{"compound": "zero-bias junction of FE Hf0.5Zr0.5O2(001) (Pca2_1) with Ti-terminated TiN(111) on both sides", "system": "8 cation planes thick, ordered alloy, rock-salt TiN strained to fit the film, abrupt single-domain model, polarization counted from cubic fluorite, polarized from bottom to top, with one added O atom between cation planes 6 and 7 from the bottom, one per 79 Å², neutral cell, planes counted from the interface that the polarization points away from", "method": "r2SCAN+rVV10", "remark": "not checked against measurements; the film became distorted at an interface", "defect-induced band shift relative to the Fermi level in cation plane 7 [eV]": -0.12, "defect-induced band shift relative to the Fermi level in cation plane 8 [eV]": -0.03}
{"compound": "Rh(111)/wz-Al0.67Sc0.33N(0001)/Rh(111) heterostructure under short-circuit conditions", "system": "8 cation planes thick, ordered alloy with zigzag chains of the rarer cation, fcc Rh strained to fit the film, abrupt single-domain model, polarized from bottom to top, with one N moved from the film's outermost layer into the electrode at the bottom interface, one per 83 Å², neutral cell, planes counted from the interface that the polarization points away from", "method": "r2SCAN+rVV10", "remark": "not checked against measurements", "defect-induced band shift relative to the Fermi level in cation plane 7 [eV]": -0.02, "defect-induced band shift relative to the Fermi level in cation plane 8 [eV]": -0.01}
{"compound": "zero-bias junction of FE Hf0.5Zr0.5O2(001) (Pca2_1) with Hf-terminated HfN(111) on both sides", "system": "8 cation planes thick, ordered alloy, rock-salt HfN strained to fit the film, abrupt single-domain model, polarization counted from cubic fluorite, polarized from bottom to top, with one O moved from the film's outermost layer into the electrode at the bottom interface, one per 79 Å², neutral cell, planes counted from the interface that the polarization points away from", "method": "r2SCAN+rVV10", "remark": "not checked against measurements; the electrode is strained by up to 5.3%; the film became distorted at an interface", "defect-induced band shift relative to the Fermi level in cation plane 7 [eV]": -0.01, "defect-induced band shift relative to the Fermi level in cation plane 8 [eV]": -0.01}